With optB88-vdW, we obtain for As1 Fe3 P2 Ti3 in P-62m (remark: doubtful: it includes the strain energy of another functional's geometry) a mixing enthalpy with respect to P-62m TiFeP and P-62m TiFeAs of 18.81 meV/atom.